First-principles data

We ran DFT (LDA) on a sheet of MnGeTe3 (space group R-3) (1 layer) (remark: doubtful: it includes the strain energy of another functional's geometry) and found that its ΔH<sub>f</sub> is 0.04 eV per atom. When the AgYSe<sub>2</sub> (11-20) surface (space group P-3m1) (8.0 Å film) is calculated with hybrid DFT (HSE06), the calculated electronic band gap is 2.47 eV. When Cs<sub>3</sub>H<sub>2</sub>F (space group I4/mmm) is calculated with PET-MAD-S 1.6 (machine-learned potential), the G<sub>VRH</sub> is 8.49 GPa, the modulus of elasticity (Hill average) is 20.74 GPa, the single-crystal elastic constant C11 is 24.34 GPa, the single-crystal elastic constant C12 is 10.49 GPa, the single-crystal elastic constant C13 is 2.06 GPa and the single-crystal elastic constant C33 is 33.63 GPa. We ran HSE12s on the point defect H<sub>i</sub><sup>0</sup> in AgPt<sub>7</sub> (space group Fm-3m) (32-atom cell) and found that its average DOS within approximately ±0.4 eV of the Fermi level is 0.865 states/eV per atom.